the gas-phase ligand exchange GeH4 + Al(C2H5)3 → GeH3CH2CH3 + AlH(C2H5)2 / transition-state theory with Eckart tunneling on ωB97M-V//ωB97X-D3(BJ) (remark: not checked against measurements) / high-pressure-limit log₁₀(reaction efficiency per collision) at 100 °C: -20.4 / high-pressure-limit log₁₀(reaction efficiency per collision) at 200 °C: -17.1 / high-pressure-limit log₁₀(reaction efficiency per collision) at 300 °C: -15.0 / high-pressure-limit log₁₀(reaction efficiency per collision) at 400 °C: -13.4